Computed values

formula  symmetry  case  theory  grain-interior phonon thermal conductivity parallel to a at 100 nm grain size [W/(m K)]  single-grain lattice thermal conductivity κl (b axis, 100 nm grain) [W/(m K)]  intragranular κ_lat along the c axis (grain size 100 nm) [W/(m K)]
PtGeS3  C2/m  at 300 K  r2SCAN+rVV10  0.95  29  1.2